{"formula": "cation-deficient wurtzite Zn0.67Mg0.33O with 4.17% of cation sites vacant to compensate In on 8.33% of cation sites", "case": "0 GPa, Zn26Mg16In4O48 quasirandom supercell, single configuration", "xc": "r²SCAN+rVV10", "average Born effective charge of O perpendicular to the c axis [e]": -1.97, "Z*33(O), mean, with axis 3 along c [e]": -2.06}
{"formula": "cation-deficient wurtzite Zn0.67Mg0.33O with 4.17% of cation sites vacant to compensate Sn on 4.17% of cation sites", "case": "0 GPa, Zn28Mg16Sn2O48 quasirandom supercell, single configuration", "xc": "r²SCAN+rVV10", "average Born effective charge of O perpendicular to the c axis [e]": -1.94, "Z*33(O), mean, with axis 3 along c [e]": -2.04}
{"formula": "cation-deficient wurtzite Zn0.67Mg0.33O with 4.17% of cation sites vacant to compensate La on 8.33% of cation sites", "case": "0 GPa, Zn26Mg16La4O48 quasirandom supercell, single configuration", "xc": "r²SCAN+rVV10", "average Born effective charge of O perpendicular to the c axis [e]": -2.03, "Z*33(O), mean, with axis 3 along c [e]": -2.13}